Computed values

Zr<sub>3</sub>VN<sub>4</sub> (space group P4/mmm), Mo<sub>V</sub> defect, 1 in 4 / PBE / cell parameter a: 4.525 Å / c: 4.528 Å / mean dopant-site bond length (CN = 6): 2.322 Å / lattice volume change on a per-atom basis: 0.121 %
GaAl5 (space group C2/m), (100) surface, 18.1 Å film / PBEsol (remark: doubtful: the k-mesh, or the interpolation on it, may be too coarse) / surface energy per unit area: 1.08 J m-2
Mg<sub>3</sub>ZnO<sub>4</sub> (space group Pm-3m) / r2SCAN / E<sub>form</sub>: -2.67 eV atom⁻¹
Sc<sub>2</sub>GaAlO<sub>6</sub> (space group R3) / PBE0 / calculated largest energy gap near the Fermi level: 6.974 eV / calculated ε(lowest unoccupied) − ε(highest occupied): 6.974 eV